Compound & Space group & Case & Method & Remark & Result \\
\hline
β-silicon nitride & - & complex of boron on the silicon site and carbon on the nitrogen site (B_Si–C_N), N site, CN = 3 (Si), d_avg = 1.74 Å, M = 1 μB (q = -1), 0 μB (q = -2), metastable at q = -1 & HISS & the pair isn't bound at some charges; such values missed their lab check & E_rel (q = -1, from the q = -2 geometry) 0.85 eV; Huang–Rhys factor S for relaxation in charge state -1 from the geometry of charge state -2 9.8; effective phonon energy at charge -1, -1/-2 configuration coordinate 78 meV; E_rel (q = -2, from the q = -1 geometry) 0.83 eV; Huang–Rhys factor S for relaxation in charge state -2 from the geometry of charge state -1 9.5; effective phonon energy at charge -2, -1/-2 configuration coordinate 79 meV \\
alpha-Al2O3 & R-3c & C on Al's site next to a vacancy of O, net spin 1 μB at charge -2 and 0 μB at charge -3, in a metastable form at charge -2 & DD-r2SCAN & it has rearranged away from the named sites; the same atoms are lower as another defect; one charge is never the lowest (negative U); a lower electronic state was found; such values missed their lab check & E_rel (q = -3, from the q = -2 geometry) 5.19 eV \\
4H-SiC & P63mc & Mg on Si's site next to Ti on Si's site, on the quasi-cubic site of Si and the quasi-cubic site of Si, net spin 2 μB at charge 0 and 1 μB at charge -1 & DD-r2SCAN & the spin is unsure; such values missed their lab check & E_rel (q = 0, from the q = -1 geometry) 0.31 eV; Huang–Rhys factor S for relaxation in charge state 0 from the geometry of charge state -1 4.5; effective phonon energy at charge 0, 0/-1 configuration coordinate 60 meV; E_rel (q = -1, from the q = 0 geometry) 0.35 eV; Huang–Rhys factor S for relaxation in charge state -1 from the geometry of charge state 0 4.7; effective phonon energy at charge -1, 0/-1 configuration coordinate 66 meV \\
monoclinic gallia & - & cadmium on the gallium site (Cd_Ga), Ga site, CN = 6 (O), d_avg = 2.00 Å, M = 1 μB (q = 0), 0 μB (q = -1) & DFT-HSE06 & such values missed their lab check & E_rel (q = 0, from the q = -1 geometry) 0.67 eV; Huang–Rhys factor S for relaxation in charge state 0 from the geometry of charge state -1 15; effective phonon energy at charge 0, 0/-1 configuration coordinate 34 meV; E_rel (q = -1, from the q = 0 geometry) 0.79 eV; Huang–Rhys factor S for relaxation in charge state -1 from the geometry of charge state 0 16; effective phonon energy at charge -1, 0/-1 configuration coordinate 39 meV \\
monoclinic hafnium dioxide & P2₁/c, #14 & complex of indium on the hafnium site and hydrogen at an interstitial site (In_Hf–Hᵢ), total magnetic moment 1 μB for q = -1 and 0 μB for q = -2, metastable configuration at q = -2 & DFT-r2SCAN & one charge is never the lowest (negative U); the pair isn't bound at some charges; one charge would lose its carrier to a band; from an extrapolated curve; such values missed their lab check & E_rel (q = -2, from the q = -1 geometry) 0.37 eV; Huang–Rhys factor S for relaxation in charge state -2 from the geometry of charge state -1 7.7 \\
α-gallium(III) nitride & - & complex of scandium on the gallium site and interstitial nitrogen (Sc_Ga–Nᵢ), M_tot = 1 μ_B at q = 0, M_tot = 0 μ_B at q = -1 & DFT-HSE06 & such values missed their lab check & E_rel (q = 0, from the q = -1 geometry) 0.97 eV; Huang–Rhys factor S for relaxation in charge state 0 from the geometry of charge state -1 34; effective phonon energy at charge 0, 0/-1 configuration coordinate 25 meV; E_rel (q = -1, from the q = 0 geometry) 0.88 eV; Huang–Rhys factor S for relaxation in charge state -1 from the geometry of charge state 0 19; effective phonon energy at charge -1, 0/-1 configuration coordinate 43 meV \\
2H-aluminum nitride & - & silver on the aluminum site (Ag_Al), M_tot = 2 μ_B at q = 0, M_tot = 1 μ_B at q = -1 & DD-r2SCAN & such values missed their lab check & E_rel (q = 0, from the q = -1 geometry) 0.53 eV; Huang–Rhys factor S for relaxation in charge state 0 from the geometry of charge state -1 8.2; effective phonon energy at charge 0, 0/-1 configuration coordinate 51 meV; E_rel (q = -1, from the q = 0 geometry) 0.55 eV; Huang–Rhys factor S for relaxation in charge state -1 from the geometry of charge state 0 8.3; effective phonon energy at charge -1, 0/-1 configuration coordinate 54 meV \\
zinc-blende GaAs & F-43m & interstitial Rh, net spin 1 μB at charge 0 and 0 μB at charge -1 & DFT-r2SCAN & such values missed their lab check & E_rel (q = 0, from the q = -1 geometry) 0.26 eV; E_rel (q = -1, from the q = 0 geometry) 0.41 eV \\
C & Fd-3m & Ge on C's site next to Mg on C's site, net spin 1 μB at charge -1 and 0 μB at charge -2 & DFT-r2SCAN & it has rearranged away from the named sites; the pair isn't bound at some charges; one charge would lose its carrier to a band; such values missed their lab check & E_rel (q = -1, from the q = -2 geometry) 0.33 eV; Huang–Rhys factor S for relaxation in charge state -1 from the geometry of charge state -2 5.3; effective phonon energy at charge -1, -1/-2 configuration coordinate 62 meV; E_rel (q = -2, from the q = -1 geometry) 0.36 eV; Huang–Rhys factor S for relaxation in charge state -2 from the geometry of charge state -1 5.4; effective phonon energy at charge -2, -1/-2 configuration coordinate 65 meV \\
diamond cubic silicon & Fd3̄m, #227 & complex of germanium at a substitutional site and platinum at a substitutional site (Ge_Si–Pt_Si), M_tot = 0 μ_B at q = +2, M_tot = 1 μ_B at q = +1 & DFT-r2SCAN & the pair isn't bound at some charges; one charge would lose its carrier to a band; such values missed their lab check & E_rel (q = +2, from the q = +1 geometry) 0.10 eV; Huang–Rhys factor S for relaxation in charge state +2 from the geometry of charge state +1 6.7; effective phonon energy at charge +2, +2/+1 configuration coordinate 15 meV; E_rel (q = +1, from the q = +2 geometry) 0.03 eV; Huang–Rhys factor S for relaxation in charge state +1 from the geometry of charge state +2 2.3; effective phonon energy at charge +1, +2/+1 configuration coordinate 15 meV \\
cassiterite (stannic oxide) & - & tin vacancy (V_Sn), total magnetic moment 0 μB for q = 0 and 1 μB for q = -1, metastable configuration at q = 0 & DFT-r2SCAN & the same atoms are lower as another defect; a lower electronic state was found; from an extrapolated curve; such values missed their lab check & E_rel (q = -1, from the q = 0 geometry) 3.09 eV \\
diamond-cubic Ge & Fd-3m & C on Ge's site next to C on Ge's site, net spin 1 μB at charge -1 and 0 μB at charge -2 & HISS & the spin is unsure; the pair isn't bound at some charges; such values missed their lab check & E_rel (q = -1, from the q = -2 geometry) 0.17 eV; Huang–Rhys factor S for relaxation in charge state -1 from the geometry of charge state -2 7.2; effective phonon energy at charge -1, -1/-2 configuration coordinate 23 meV; E_rel (q = -2, from the q = -1 geometry) 0.18 eV; Huang–Rhys factor S for relaxation in charge state -2 from the geometry of charge state -1 7.1; effective phonon energy at charge -2, -1/-2 configuration coordinate 25 meV \\
alpha-quartz silicon dioxide & P3₂21, #154 & boron at an interstitial site (Bᵢ), total magnetic moment 0 μB for q = -1 and 1 μB for q = -2, metastable configuration at q = -2 & DFT-r2SCAN & such values missed their lab check & E_rel (q = -1, from the q = -2 geometry) 1.27 eV; Huang–Rhys factor S for relaxation in charge state -1 from the geometry of charge state -2 42; effective phonon energy at charge -1, -1/-2 configuration coordinate 24 meV; effective phonon energy at charge -2, -1/-2 configuration coordinate 30 meV; spectral width of the emission at T = 0 K (h⁺ capture, initial q = -2) 0.59 eV \\
tetragonal SrTiO3 & I4/mcm & Os on Ti's site, net spin 2 μB at charge +2 and 3 μB at charge +1 & DFT-HSE06 & depends on the cell's size; may include a distortion of the host itself; such values missed their lab check & E_rel (q = +2, from the q = +1 geometry) 0.88 eV; Huang–Rhys factor S for relaxation in charge state +2 from the geometry of charge state +1 16; effective phonon energy at charge +2, +2/+1 configuration coordinate 46 meV; E_rel (q = +1, from the q = +2 geometry) 0.91 eV; Huang–Rhys factor S for relaxation in charge state +1 from the geometry of charge state +2 16; effective phonon energy at charge +1, +2/+1 configuration coordinate 46 meV \\
α-quartz germanium oxide & - & magnesium on the germanium site (Mg_Ge), net moment 4 μB in the +2 state and 3 μB in the +1 state, metastable atomic configuration in the +2 and +1 states & DD-r2SCAN & the same atoms are lower as another defect; such values missed their lab check & E_rel (q = +2, from the q = +1 geometry) 1.33 eV; Huang–Rhys factor S for relaxation in charge state +2 from the geometry of charge state +1 42; effective phonon energy at charge +2, +2/+1 configuration coordinate 27 meV; E_rel (q = +1, from the q = +2 geometry) 1.38 eV; Huang–Rhys factor S for relaxation in charge state +1 from the geometry of charge state +2 37; effective phonon energy at charge +1, +2/+1 configuration coordinate 33 meV \\
HZO & Pc, #7 & complex of tantalum on the hafnium site and hydrogen at an interstitial site (Ta_Hf–Hᵢ), M_tot = 0 μ_B at q = -2, M_tot = 1 μ_B at q = -3 & DFT-r2SCAN & from an extrapolated curve; such values missed their lab check & E_rel (q = -3, from the q = -2 geometry) 0.61 eV; Huang–Rhys factor S for relaxation in charge state -3 from the geometry of charge state -2 15 \\
cubic indium sesquioxide & - & iridium on the indium site (Ir_In), In site, CN = 6 (O), d_avg = 2.18 Å, M = 3 μB (q = +3), 2 μB (q = +2) & DFT-r2SCAN & one charge would lose its carrier to a band; such values missed their lab check & E_rel (q = +3, from the q = +2 geometry) 0.52 eV; Huang–Rhys factor S for relaxation in charge state +3 from the geometry of charge state +2 12; effective phonon energy at charge +3, +3/+2 configuration coordinate 34 meV; E_rel (q = +2, from the q = +3 geometry) 0.54 eV; Huang–Rhys factor S for relaxation in charge state +2 from the geometry of charge state +3 12; effective phonon energy at charge +2, +3/+2 configuration coordinate 37 meV \\
zincblende gallium(III) phosphide & - & palladium on the gallium site (Pd_Ga), M_tot = 3 μ_B at q = 0, M_tot = 2 μ_B at q = -1 & HISS & the spin is unsure; such values missed their lab check & E_rel (q = 0, from the q = -1 geometry) 0.22 eV; Huang–Rhys factor S for relaxation in charge state 0 from the geometry of charge state -1 13; effective phonon energy at charge 0, 0/-1 configuration coordinate 16 meV; E_rel (q = -1, from the q = 0 geometry) 0.20 eV; Huang–Rhys factor S for relaxation in charge state -1 from the geometry of charge state 0 12; effective phonon energy at charge -1, 0/-1 configuration coordinate 16 meV \\
monoclinic ZrO2 & P21/c & Zn on Zr's site, net spin 2 μB at charge +2 and 1 μB at charge +1 & HISS & the same atoms are lower as another defect; one charge is never the lowest (negative U); such values missed their lab check & E_rel (q = +2, from the q = +1 geometry) 1.53 eV; Huang–Rhys factor S for relaxation in charge state +2 from the geometry of charge state +1 55; effective phonon energy at charge +2, +2/+1 configuration coordinate 24 meV; E_rel (q = +1, from the q = +2 geometry) 1.58 eV; Huang–Rhys factor S for relaxation in charge state +1 from the geometry of charge state +2 57; effective phonon energy at charge +1, +2/+1 configuration coordinate 24 meV \\
cubic yttrium(III) oxide & Ia3̄, #206 & bismuth on the yttrium site (Bi_Y), Y site, CN = 6 (O), d_avg = 2.28 Å, M = 0 μB (q = 0), 1 μB (q = -1) & DFT-HSE06 & one charge is never the lowest (negative U); such values missed their lab check & E_rel (q = 0, from the q = -1 geometry) 1.34 eV; Huang–Rhys factor S for relaxation in charge state 0 from the geometry of charge state -1 54; effective phonon energy at charge 0, 0/-1 configuration coordinate 21 meV; E_rel (q = -1, from the q = 0 geometry) 1.10 eV; Huang–Rhys factor S for relaxation in charge state -1 from the geometry of charge state 0 48; effective phonon energy at charge -1, 0/-1 configuration coordinate 18 meV \\
IGZO & P2/m, #10 & complex of nitrogen on the oxygen site and silicon on the gallium site (N_O–Si_Ga), ordered cations, at the O site with nearest neighbours 2 Ga + 2 Zn (d_avg = 2.03 Å), spin moment 1 μB in the +3 charge state and 0 μB in the +2 charge state & HISS & the pair isn't bound at some charges; such values missed their lab check & E_rel (q = +3, from the q = +2 geometry) 1.79 eV; Huang–Rhys factor S for relaxation in charge state +3 from the geometry of charge state +2 57; effective phonon energy at charge +3, +3/+2 configuration coordinate 29 meV; E_rel (q = +2, from the q = +3 geometry) 1.89 eV; Huang–Rhys factor S for relaxation in charge state +2 from the geometry of charge state +3 51; effective phonon energy at charge +2, +3/+2 configuration coordinate 34 meV \\
magnesia & Fm3̄m, #225 & boron on the magnesium site (B_Mg), M_tot = 0 μ_B at q = +1, M_tot = 1 μ_B at q = 0 & DD-r2SCAN & such values missed their lab check & E_rel (q = +1, from the q = 0 geometry) 2.19 eV; Huang–Rhys factor S for relaxation in charge state +1 from the geometry of charge state 0 26; effective phonon energy at charge +1, +1/0 configuration coordinate 81 meV; effective phonon energy at charge 0, +1/0 configuration coordinate 81 meV; spectral width of the emission at T = 0 K (h⁺ capture, initial q = 0) 0.95 eV \\